Calculated properties

r2SCAN run on Zr2PdAl6 in P-3m1 finished: minimum Pd–Al interatomic distance = 2.48 Å, minimum Zr–Al interatomic distance = 2.95 Å
r2SCAN run on Sn5Sb in P6/mmm finished: minimum Sn–Sb interatomic distance = 3.06 Å, first-neighbor distance r(Sn–Sn) = 3.06 Å
r2SCAN+rVV10 run on Sr4SbP2 in #122 finished: minimum Sr–P interatomic distance = 3.05 Å, minimum Sr–Sb interatomic distance = 3.24 Å
r2SCAN run on La6Au2CO in #14 finished: minimum La–C interatomic distance = 2.61 Å, minimum La–O interatomic distance = 2.63 Å, minimum La–Au interatomic distance = 3.07 Å
r2SCAN run on Sr8Ag2Al in #8 finished: minimum Sr–Ag interatomic distance = 3.32 Å, minimum Sr–Al interatomic distance = 3.47 Å
r2SCAN run on Tl2Mo9S11 in #148 finished: minimum Mo–S interatomic distance = 2.39 Å, minimum Tl–S interatomic distance = 2.94 Å
r2SCAN run on Na2SnF4 in #15 finished: minimum Sn–F interatomic distance = 2.11 Å, minimum Na–F interatomic distance = 2.23 Å
r2SCAN run on Ga6(BO3)5F3 in #176 finished: minimum B–O interatomic distance = 1.37 Å, minimum Ga–F interatomic distance = 1.91 Å
r2SCAN run on Ru3CuGa4 in Pmmm finished: minimum Ru–Ga interatomic distance = 2.49 Å, minimum Cu–Ga interatomic distance = 2.57 Å
r2SCAN+rVV10 run on RbCu2P2S6 in P-1 finished: minimum P–S interatomic distance = 2.00 Å, minimum Cu–S interatomic distance = 2.30 Å, minimum Rb–S interatomic distance = 3.28 Å
r2SCAN run on Hf6In2S in Fm-3m finished: minimum Hf–S interatomic distance = 2.47 Å, minimum Hf–In interatomic distance = 3.25 Å
r2SCAN+U run on MgZnNi4O8 in C2/m finished: minimum Ni–O interatomic distance = 1.87 Å, minimum Mg–O interatomic distance = 2.07 Å, minimum Zn–O interatomic distance = 2.08 Å